* Hf6Zn6N (Fd-3m): r²SCAN crystal density 11.64 g/cc, energy relative to competing phases -6 meV per atom, atomisation energy per atom 4.54 eV per atom, density of states at the Fermi energy 0.80 per eV per atom
* Ni3Sn (P63/mmc): OFR2 crystal density 9.83 g/cc, density of states at the Fermi energy 0.53 per eV per atom
* rhombohedral Sb: r2SCAN+rVV10 crystal density 6.59 g/cc, atomisation energy per atom 2.80 eV per atom, density of states at the Fermi energy 0.074 per eV per atom; vs experimental value: density = 6.7 g/cm³ (cast), cohesive energy = 63 kcal/mol (rhombohedral, atomization enthalpy at 298 K)
* UNiAs2 (P4/nmm): r²SCAN crystal density 10.14 g/cc, energy relative to competing phases 20 meV per atom, atomisation energy per atom 4.73 eV per atom, density of states at the Fermi energy 0.58 per eV per atom
* Ta3In (Pm-3n): r2SCAN+rVV10 crystal density 14.83 g/cc, energy relative to competing phases 74 meV per atom, atomisation energy per atom 6.85 eV per atom, density of states at the Fermi energy 1.58 per eV per atom
* Zn2GaO2N (Cmc21): r2SCAN+rVV10 crystal density 5.88 g/cc, energy relative to competing phases 18 meV per atom, atomisation energy per atom 4.15 eV per atom
* CaPbF4 (P4/mmm): r²SCAN crystal density 5.84 g/cc, energy relative to competing phases 21 meV per atom, atomisation energy per atom 4.78 eV per atom
* CuBe2GaS4 (I-42m): r²SCAN crystal density 3.53 g/cc, energy relative to competing phases 27 meV per atom, atomisation energy per atom 4.21 eV per atom
* Mo2NiP (C2/m): r²SCAN crystal density 8.97 g/cc, energy relative to competing phases 19 meV per atom, atomisation energy per atom 5.24 eV per atom, density of states at the Fermi energy 0.61 per eV per atom
* Sr2PdSn6 (Cmce): GGA-PBEsol crystal density 6.64 g/cc, energy relative to competing phases 22 meV per atom, density of states at the Fermi energy 0.33 per eV per atom
* Bi4Se3S3 (R3m): r2SCAN+D4 crystal density 6.99 g/cc, energy relative to competing phases 9 meV per atom
* monoclinic double perovskite Sr2YNbO6: r²SCAN crystal density 5.34 g/cc, energy relative to competing phases -34 meV per atom, atomisation energy per atom 6.51 eV per atom